Simulation summary

Task: estimate the HISS result for oxygen vacancy with 2 incorporated fluorine atoms near the interface of amorphous HfO2 on amorphous SiO2 (2.0 Å into the amorphous HfO2 from interface 1) (remark: one site in one model; involves a charge at which the stack's own anions bond to each other; the same calculation in HSE06 missed its lab check).
Answer: transition level above valence band of amorphous HfO2 (+2/0) 1.57 eV